low-density amorphous SiO2 network, one CH4 molecule, one amorphous cell, at its Si9O9 ring bottleneck, nearest atom 2.6 Å from the center in the gas-free matrix, minimum penetrant–matrix distance H–O 2.38 Å
functional: r2SCAN+rVV10
remark: not checked against measurements; the glass is a bond-switching model
gas permeation barrier, taken as the maximum insertion energy along the easiest path through the glass with respect to the free gas: 0.19 eV
Ea for diffusion (highest transition state on the easiest route through the glass vs. the most stable site): 0.49 eV
ZPE-corrected minus uncorrected permeation barrier: 0.07 eV